DFT results

| Formula | Functional | Remark | Result |
|---|---|---|---|
| Ti3Pt–3C-SiC(110) interface | r2SCAN | - | interface energy 0.99 J/m^2 |
| amorphous SiO2/predominantly crystalline HfO2 with an oxide layer of 75% aluminum and 25% lutetium | r2SCAN | a learned potential made the glass | gate threshold voltage shift -0.041 V; increase in stack thickness 2.080 Å; ΔE per cation vs. crystalline oxide 0.330 eV |
| Ba0.5Pb0.5HfO3–SrHfO3 heterointerface on BaSnO3(001) | a dielectric-dependent hybrid+SOC | this method failed a lab check: barrier for electrons | conduction band offset of the second layer with respect to the first layer 1.111 eV |
| NbRh–AlGaAs2(001) interface | r2SCAN | - | interface energy 0.63 J/m^2 |
| TaGe2–Ge(110) interface | r2SCAN with HSE06 band edges | - | φBn 0.55 eV; φBp 0.10 eV |
| Zr3Os deposited on a-ZrO2 | r2SCAN with HSE06 band edges | a learned potential made the glass; doubtful | φBp 4.219 eV |
| amorphous Sr0.6Mg0.4O1 on 4H-SiC | r2SCAN with hybrid band edges | a learned potential made the glass | hole injection barrier 2.302 eV |
| a-La0.5Sm0.5O1.09N0.27–Si interface | r2SCAN with hybrid band edges | a learned potential made the glass; this method failed its lab check; 4f levels left out | electron injection barrier 1.211 eV; hole injection barrier 1.074 eV |
| LaGa2 on β-Ga2O3(100) | r2SCAN | - | interface energy -0.49 J/m^2 |
| amorphous Ta0.8Si0.2O2.4 on Si | r2SCAN | a learned potential made the glass; this method failed its lab check | insulator mass density ρ 5.879 g/cm^3; insulator ε∞ 3.492 |
| A15 W(100) grown on monoclinic HfZrO4(001) [ferroelectric hafnia (100)] | r2SCAN+rVV10 | this method failed a lab check: work of separation | separation work 2.78 J/m^2 |
| Ta(110) on Pd2Si(10−11) (Fe2P structure) | r2SCAN+rVV10 | this method failed its lab check | ideal work of separation (W_sep) 3.77 J/m^2; work of adhesion (capped at twice the metal surface energy) 3.77 J/m^2; wetting angle 71 degrees |
| TiAl3(101) grown on Rb2SnCl6(111) | r2SCAN+rVV10 | - | minimum interfacial distance 2.30 Å; interfacial dipole 0.83 eV |
| Cu3Sn(100) grown on RbErS2(10-14) | r2SCAN+rVV10 | this method failed a lab check: work of separation | separation work 0.59 J/m^2 |
| C2/m Hf2Te(100) on Fddd Ag2SO4(001) | r2SCAN+rVV10 with HSE06 band edges | this method failed a lab check: a barrier's change between two metals on one substrate | φBn 0.72 eV; φBp 2.45 eV |
| a-Mg0.6Zn0.4O–GaN interface | dielectric-dependent PBE0 | a learned potential made the glass | theoretical energy gap of the insulator 4.272 eV |